Simulation summary

crystal  space group  case  functional  result
LiAlSiGeO6  P2, #3  -  r²SCAN+D3(BJ)  calculated bandgap energy 5.00 eV
FeCoTe4  P2/m, #10  isolated sheet, 2-layer slab  r²SCAN+rVV10  cleavage energy Ecl 0.52 J/m2